Simulation summary

Task: estimate the r²SCAN shifted to the HSE06 gap result for IrAgF₇ (Pnma, orthorhombic).
Answer: refractive index at 589 nm 2.97

Q: What does r²SCAN shifted to the HSE06 gap give for PtPdAgF₆ (P4₂nm, tetragonal)?
A: The refractive index at 589 nm is 0.91.